First-principles data

Formula; Symmetry; Method; Remark; ΔH_f [eV atom⁻¹]
tetragonal Mn₂RuInN; P4/mmm, tetragonal; SevenNet-l3i5 (machine-learned potential); -; -0.12
hexagonal V₆NiBi₂; P6̄2m, hexagonal; BEEF-vdW; -; 0.31
V6C3B; R3; HSE; doubtful: it includes the strain energy of another functional's geometry; -0.58
hexagonal LaNiCd; P6̄2m, hexagonal; vdW-DF2; -; -0.43
orthorhombic Hf₂PtSi₂; Immm, orthorhombic; OFR2; -; -0.95
hexagonal BaHgGe; P6₃/mmc, hexagonal; SG4; -; -0.57
monoclinic Ga₃AlN₂Sb₂; Pm, monoclinic; r²SCAN; -; -0.18
orthorhombic CS₂; Pbcn, orthorhombic; r2SCAN+D3(BJ); -; 0.20
V3Cr2Al; P4/mmm; r2SCAN+rVV10; -; -0.07
Zr3NbMg2C2; P3m1; LAK; doubtful: it includes the strain energy of another functional's geometry; -0.46
Al5C3N; P63mc; PET-MAD-S 1.6+D3(BJ) (machine-learned potential); -; -0.51
rhombohedral InTlCl₆; R3̄, rhombohedral; r²SCAN; -; -1.05